r2SCAN meta-GGA predicts that KRbTeO3 (space group P321, trigonal) has a computed least direct gap with spin-orbit coupling of 4.08 eV.
r2SCAN meta-GGA gives RbWO2F3 (space group Imma) a computed least direct gap with spin-orbit coupling of 4.46 eV.
r2SCAN+rVV10 predicts that LiPb2InI6 (space group R3) has a computed least direct gap with spin-orbit coupling of 1.37 eV.
r2SCAN+rVV10 predicts that PbSb4S7 (space group P21/m) has a computed least direct gap with spin-orbit coupling of 1.28 eV.
r2SCAN+rVV10 gives CdHg2K2Se4 (space group C2/m, monoclinic) a computed least direct gap with spin-orbit coupling of 1.13 eV.
r2SCAN meta-GGA gives ZrHgTeO6 (space group P-31c, trigonal) a computed least direct gap with spin-orbit coupling of 2.04 eV.
r2SCAN+rVV10 predicts that UCs6O6 (space group R-3, rhombohedral) has a computed least direct gap with spin-orbit coupling of 2.31 eV.
r2SCAN meta-GGA gives Hf2PbSrO6 (space group Imm2, orthorhombic) a computed least direct gap with spin-orbit coupling of 3.70 eV.